Crystal  Space group  System  Functional  Remark  Result
c-silicon  -  Sn-Se pair (Sn_Si–Se_Si), charge state +1, total spin 1/2, approximate point group C3v  HSE06  probably depends on the cell's size  spin population summed over all Se atoms 0.03 electrons; spin population summed over all Si atoms 0.91 electrons; spin population summed over all Sn atoms 0.06 electrons
Co (cobalt)  Fm-3m  atomic hydrogen adsorbed on the (111) surface, H in the fcc hollow at the step of unreconstructed (332) (11.3 Å terraces, B step: close-packed, triangular microfacet), one H per 7.3 Å of step length, H–Co coordination 1 (step foot) + 2 (terrace)  PBEsol  -  vertical position with respect to the bulk-terminated step edge (positive upward) -1.00 Å; in-plane offset Δx from the unrelaxed step edge in the step-down direction 2.16 Å; nearest H–Co separation 1.69 Å